DFT results

Calculations on Co₂TiHf₂Si₃ (Cmcm) with DFT-r2SCAN yield a 3p orbital population per Si atom (occupied states) of 3.1 and a barycentre of the filled part of the Si 3p band referenced to the Fermi energy of -3.64 eV. Calculations on Rb3Ta2BS11 (Cc) with r²SCAN+rVV10 yield a heat of formation of -1.0 eV atom⁻¹. Calculations on Hg2OsCl8 (C2/m) with r²SCAN+rVV10 yield an effective mass m_n* for electrons 4° away from the a axis of 19 m₀. With DFT-r2SCAN, we obtain for Ge₂OF₅ (C2/m) a principal component of the electric field gradient at the oxygen site of -13.5 ×10²¹ V/m², an O-site field-gradient asymmetry parameter of 0.19, a magnitude of the O quadrupole coupling constant of 8.34 MHz and a max. NQR freq. (O) of 2.49 MHz. Calculations on CuNi₂CoN (P4/mmm) with DFT-r2SCAN yield a mean Bader atomic volume of cobalt of 10.2 Å³, a mean Bader atomic volume of nickel of 10.5 Å³, a mean Bader atomic volume of copper of 12.4 Å³ and a mean Bader atomic volume of nitrogen of 7.6 Å³. With DFT-r2SCAN, we obtain for YMgO (Cmce) a partial DOS of Y 4d states at E_F per eV and Y atom of 0.20 and a partial DOS of O 2p states at E_F per eV and O atom of 0.015. Calculations on Zn₃Ba₂ (R3̄m) with DFT-r2SCAN yield a mean Bader atomic volume of barium of 32.6 Å³ and a mean Bader atomic volume of zinc of 34.1 Å³. With r²SCAN shifted to the HSE06 gap, we obtain for SnCa₂O₂S₂ (C2/m) a long-wavelength index of refraction of 2.18, an electronic part of the relative permittivity (ε_el) of 4.77, a real refractive index (589 nm) of 2.26, a long-wavelength Δn of 0.182, a Δn at 589 nm of 0.217 and an Abbe number V_d of 20. With DFT-r2SCAN, we obtain for Sn₂Al₃RuY₃ (P6̄2m) a volume per atom of 22 Å³ per atom. With r²SCAN+rVV10 shifted to the HSE06 gap, we obtain for C₁₈H₂₆N₄O₁₀S₂ (P1̄) a photon energy at which the direct absorption coefficient reaches 1 μm⁻¹ of 4.05 eV, a calculated absorption edge offset above E_g of 0.07 eV, a photon energy at which the direct absorption coefficient reaches 10 μm⁻¹ of 4.13 eV, a coefficient of direct absorption for 589 nm light of 0.00 per μm and a limiting efficiency of a 0.5-micrometre-thick solar cell based on the direct absorption spectrum of 0.0 %. With r²SCAN+rVV10, we obtain for TbPbRbCl₆ (P3̄1c) (remark: 4f levels left out) an E above hull of 56 meV per atom and a crystallographic density D_x of 3.64 g/cm³. Calculations on AlMg₃Sr₂ (R3̄m) with DFT-r2SCAN (remark: metallic, and in good metals electrons carry most of the heat) yield a ratio of bulk to shear moduli (K/G) of 1.46, a longitudinal wave speed c_L of 4.81 km s⁻¹, a shear sound velocity of 2.88 km s⁻¹, a v_m of 3.18 km s⁻¹, a Debye characteristic temperature of 308 K and a κ_ph,min of 0.62 W m⁻¹ K⁻¹. Calculations on Zr₂CeF₁₁ (Ibam) with r²SCAN+U yield an E above hull of 10 meV per atom and a crystallographic density D_x of 4.05 g/cm³. With r²SCAN+rVV10, we obtain for HfGa₂Br₄Cl₂ (C2/m) an electron mass parallel to the b-axis of 0.67 m₀, an electron effective mass at 8° from the normal to the bc plane of 1.2 m₀ and an effective mass m_n* for electrons 8° away from the c axis of 2.8 m₀. Calculations on Hf2Co (Fd-3m) with DFT-r2SCAN yield a colour parameter L* of 79, a CIE a* of 1, a CIELAB b* of 0.00 and a metric chroma C*_ab of 1. Calculations on Os₃Na₅O₁₂ (P31m) with DFT-HSE06 yield a calculated band gap E_g of 0.0 eV.